[r2SCAN] GdAu6Cd [#225]: largest atomic magnetic moment = 7.06 μ_B, μ0M = 0.00 T, absolute value of the spin polarization at EF = 0.0 %, FM stabilisation energy against the most favourable competing order = -3 meV per magnetic atom
[r2SCAN] PbRuO(BO3) [#62]: cell volume per atom = 12.7 Å^3/atom
[r2SCAN] RbAu4Pb [F-43m]: cell volume per atom = 22.6 Å^3/atom
[r2SCAN] GdB5O9 [#1]: ΔHf = -2.78 eV/atom